Computed values

gas-phase oxidative addition Rh(acac)(cod) + NH3 → RhH(acac)(NH2)(cod), acac: acetylacetonate, cod: 1,5-cyclooctadiene; transition-state theory with Eckart tunneling on r2SCAN-D4//ωB97X-D3(BJ) (remark: the same calculation in ωB97M-V missed its lab check on rates; may be far slower at low pressure); log10(k_∞/cm³ molecule⁻¹ s⁻¹) at 100 °C -33.1; log10(k_∞/cm³ molecule⁻¹ s⁻¹) at 200 °C -28.9; log10(k_∞/cm³ molecule⁻¹ s⁻¹) at 300 °C -26.1; log10(k_∞/cm³ molecule⁻¹ s⁻¹) at 400 °C -24.1
gas-phase silylation reaction SiH3N(CH3)2 + SiH4 → CH3N(CH3)SiH2SiH3 + H2; transition-state theory with Eckart tunneling on ωB97M-V//ωB97X-D3(BJ) (remark: not checked against measurements); log10(k_∞/cm³ molecule⁻¹ s⁻¹) at 100 °C -46.3; log10(k_∞/cm³ molecule⁻¹ s⁻¹) at 200 °C -39.5; log10(k_∞/cm³ molecule⁻¹ s⁻¹) at 300 °C -35.0; log10(k_∞/cm³ molecule⁻¹ s⁻¹) at 400 °C -31.8